formula	space group	theory	result
MgMoMn2B4	Pmmm	r2SCAN meta-GGA	ΔE$_f$ -0.23 eV atom⁻¹
FrKNaAs	No. 164	r2SCAN meta-GGA	mean atomic volume 39.6 A^3/atom